Simulation summary

Lu6TaO12 in R-3 by PBEsol → volume per atom 12.7 Å^3/atom
Ca2PtNiO6 in R-3 by r2SCAN → volume per atom 10.9 Å^3/atom
Mn3Fe3Co2Ni2 in P4mm, -0.75% biaxial strain in the (001) plane by SevenNet-l3i5 (machine-learned potential) → volume per atom 10.9 Å^3/atom
Hg5Zn2Se3Te4 in R3m by Stillinger-Weber (force field) → volume per atom 29.7 Å^3/atom